{"compound": "AuNi(001)", "space_group": "P4/nmm", "system": "20.8 Å thick film", "method": "DFT-HSE06", "remark": "doubtful", "work function [eV]": 4.79}
{"compound": "ScGa", "space_group": "Cmcm", "system": "(100) surface, 4.0 Å film", "method": "DFT (LDA)", "work function [eV]": 3.56}
{"compound": "Ni8N", "space_group": "Fm-3m", "system": "(111) surface, 12.3 Å film", "method": "optPBE-vdW", "work function [eV]": 5.38}
{"compound": "Nb2Ta2Hf(10-11)", "space_group": "R-3m", "system": "11.7 Å thick film", "method": "DFT-r2SCAN", "work function [eV]": 3.68}
{"compound": "GaIr2Ta(100)", "space_group": "I4/mmm", "system": "6.0 Å thick film", "method": "DFT-PBEsol", "work function [eV]": 4.87}
{"compound": "Mn3VTe8", "system": "Ga_Mn in a sheet, 1 of 9 replaced", "method": "BEEF-vdW", "work function [eV]": 5.08}
{"compound": "B2 RuTi(110)", "system": "12.9 Å thick film", "method": "DFT-r2SCAN", "work function [eV]": 4.52}
{"compound": "La3Cu", "space_group": "P4/mmm", "system": "(110) surface, 5.1 Å film", "method": "DFT-PBEsol", "work function [eV]": 2.94}
{"compound": "Ru4YP2(001)", "space_group": "P42/mnm", "system": "7.5 Å thick film", "method": "vdW-DF2", "work function [eV]": 4.17}
{"compound": "Zn4Sc3Si2(10-10)", "space_group": "P-62m", "system": "5.6 Å thick film", "method": "DFT-r2SCAN", "work function [eV]": 3.47}
{"compound": "Ca8Sr4Ba(110)", "space_group": "C2/m", "system": "15.5 Å thick film", "method": "DFT-HSE06", "work function [eV]": 2.68}
{"compound": "C14 Laves phase Na2K(10-10)", "system": "6.3 Å thick film", "method": "DFT-PBEsol", "work function [eV]": 2.53}